Calculated properties

PBEsol run on SrZnP (C2/m, #12) finished: volume = 23 Å³/atom
HSE06+D3 run on Y2H2TeSe3 (Pm) finished: volume = 26 Å³/atom
AM05 run on spinel ZnGa2O4 (Fd-3m) finished: volume = 11 Å³/atom
r2SCAN+D3(BJ) run on ScBiO2I2 (P4mm) finished: volume = 23 Å³/atom
PBEsol run on HfZrTi2N4 (I4/mmm) finished: volume = 11 Å³/atom
HSE06 run on Pb3GeSSe3 (Cm, #8) finished: volume = 27 Å³/atom
PBEsol run on Fe3In (Pm-3m) finished: volume = 13 Å³/atom
AM05 run on Hf3In2Al (P4/mmm) finished: volume = 20 Å³/atom
r2SCAN+SOC run on Zn3Se2Te (P3m1, #156) finished: volume = 25 Å³/atom
MACE-MPA-0 (machine-learned potential) run on Pb5SSe2Te2 (I4mm, #107) finished: volume = 32 Å³/atom
HSE06 run on Ca2Pd3Ag (R-3m, #166) finished: volume = 20 Å³/atom
MACE-MPA-0 (machine-learned potential) run on SrAgO2 (Cmmm, #65) finished: volume = 16 Å³/atom